Task: estimate the DFT-r2SCAN result for NaSSbSe (space group R3m, #160).
Answer: quadrupole coupling size (Sb) 12.9 MHz, highest NQR line (Sb) 3.88 MHz, field gradient Vzz (Se) 1.46 ×10²¹ V/m², field gradient's asymmetry (Se) 0.00, field gradient Vzz (S) -0.87 ×10²¹ V/m² and field gradient's asymmetry (S) 0.00

Q: What does DFT-r2SCAN give for FePt6In (space group P4/mmm)?
A: The largest spin moment within a sphere is 3.63 μB.

Q: What does DFT-r2SCAN give for Sc2HfPd5 (space group Pbam)?
A: The field gradient Vzz (Sc) is 0.40 ×10²¹ V/m², the field gradient's asymmetry (Sc) is 0.36, the quadrupole coupling size (Sc) is 2.13 MHz, the highest NQR line (Sc) is 0.450 MHz, the field gradient Vzz (Hf) is -16.7 ×10²¹ V/m² and the field gradient's asymmetry (Hf) is 0.65.

Q: What does DFT-r2SCAN give for CrNaS$_{4}$Sn (space group Pm, #6)?
A: The hole mass (along b) is 0.43 m_e, the hole mass (at 2° from a) is 5.3 m_e and the hole mass (at 2° from the normal to the ab plane) is 32 m_e.